Task: estimate the PET-OMat-S (machine-learned potential) result for Pb4Se3S5 [Cm, No. 8].
Answer: transverse speed of sound in a polycrystal 1.494 km/s and elastic Debye temperature 162.8 K

Q: What does PBEsol give for Ca4AlGa3O10 [Fmm2, No. 42]?
A: The transverse speed of sound in a polycrystal is 3.764 km/s and the elastic Debye temperature is 546.6 K.

Task: estimate the PET-MAD-S 1.6+D3(BJ) (machine-learned potential) result for CdHg5Se2Te4 [C2, No. 5].
Answer: transverse speed of sound in a polycrystal 1.243 km/s and elastic Debye temperature 130.4 K

Q: What does PBEsol give for Nb2RuMo [Pmmm]?
A: The transverse speed of sound in a polycrystal is 3.066 km/s and the elastic Debye temperature is 407.8 K.

Q: What does SevenNet-0 (machine-learned potential) give for Pt4Pd6LiCu [I4/mmm, No. 139]?
A: The transverse speed of sound in a polycrystal is 1.962 km/s and the elastic Debye temperature is 268.1 K.

Task: estimate the Stillinger-Weber (force field) result for ZnCd2HgSe4 [Cm].
Answer: transverse speed of sound in a polycrystal 2.096 km/s and elastic Debye temperature 233.6 K

Task: estimate the HSE06 result for Co2Pt2IrAl [P4mm, No. 99].
Answer: transverse speed of sound in a polycrystal 2.436 km/s and elastic Debye temperature 337.0 K

Q: What does PET-OMat-S (machine-learned potential) give for BeZn5O6 [P31m, No. 157]?
A: The transverse speed of sound in a polycrystal is 3.148 km/s and the elastic Debye temperature is 468.2 K.

Task: estimate the PBEsol result for Sr6S5Te [C2/m, No. 12].
Answer: transverse speed of sound in a polycrystal 2.799 km/s and elastic Debye temperature 303.7 K

Q: What does PBEsol give for CrAu5 [P4/mmm] (remark: not the ground state)?
A: The transverse speed of sound in a polycrystal is 1.332 km/s and the elastic Debye temperature is 176.2 K.

Task: estimate the PBEsol result for Cs2TeBr4I2 [C2/m] (remark: doubtful: it relaxed to a cell whose proportions differ from the given one's by over 8%).
Answer: transverse speed of sound in a polycrystal 1.133 km/s and elastic Debye temperature 111.2 K

Task: estimate the PET-OMat-S (machine-learned potential) result for Pt3Au6Zn2Hg [Cmm2, No. 35].
Answer: transverse speed of sound in a polycrystal 1.129 km/s and elastic Debye temperature 148.4 K

Q: What does PET-MAD-S 1.6+D3(BJ) (machine-learned potential) give for Sr3CaZn2N3Cl3 [Cm, No. 8]?
A: The transverse speed of sound in a polycrystal is 2.679 km/s and the elastic Debye temperature is 330.8 K.

Task: estimate the PBEsol result for K2Ag2Cd2SeS3 [P1].
Answer: transverse speed of sound in a polycrystal 1.343 km/s and elastic Debye temperature 151.1 K

Task: estimate the vdW-DF3-opt1 result for Ca3CdO4 [Pm-3m, No. 221].
Answer: transverse speed of sound in a polycrystal 4.033 km/s and elastic Debye temperature 561.6 K

Task: estimate the PBEsol result for Sr3CaAu4P4 [C2/m, No. 12].
Answer: transverse speed of sound in a polycrystal 2.257 km/s and elastic Debye temperature 267.3 K

Task: estimate the LDA result for K2Al2Po3Te [Fmm2, No. 42].
Answer: transverse speed of sound in a polycrystal 1.602 km/s and elastic Debye temperature 167.2 K

Q: What does PBEsol give for Fe6SnGe [P4/mmm, No. 123]?
A: The transverse speed of sound in a polycrystal is 2.726 km/s and the elastic Debye temperature is 395.4 K.

Q: What does SevenNet-l3i5 (machine-learned potential) give for CsRb3Na2P2 [P3m1]?
A: The transverse speed of sound in a polycrystal is 1.717 km/s and the elastic Debye temperature is 172.4 K.

Q: What does SevenNet-l3i5 (machine-learned potential) give for Zr2TaNbO8F2 [P2]?
A: The transverse speed of sound in a polycrystal is 3.263 km/s and the elastic Debye temperature is 453.0 K.

Q: What does MACE-MPA-0 (machine-learned potential) give for Lu5ScTaO12 [P1]?
A: The transverse speed of sound in a polycrystal is 2.823 km/s and the elastic Debye temperature is 402.3 K.

Task: estimate the PBEsol result for NaLi2VS2Se2 [Cmm2, No. 35].
Answer: transverse speed of sound in a polycrystal 1.355 km/s and elastic Debye temperature 144.2 K

Task: estimate the PBEsol result for Y2VAsO8 [I-4m2, No. 119].
Answer: transverse speed of sound in a polycrystal 3.436 km/s and elastic Debye temperature 486.1 K

Task: estimate the HSE06 result for K2Na2MgZn3P4 [Fmm2, No. 42].
Answer: transverse speed of sound in a polycrystal 2.640 km/s and elastic Debye temperature 310.8 K